Computed values

Q: What does r2SCAN+rVV10 give for Sb2B4O12C2 [P1, #1]?
A: The magnetic moment per atom is 0.0 μ_B/atom.

Q: What does r2SCAN+U+rVV10 give for TiSbCO5 [P2_1/c, #14]?
A: The cell volume per atom is 13 Å³/atom.

Task: estimate the r2SCAN meta-GGA result for Ba3P2F4 [C222, #21].
Answer: B0 48 GPa

Task: estimate the LAK result for sodium phosphide [Pmmn, #59].
Answer: magnetic moment per atom 0.0 μ_B/atom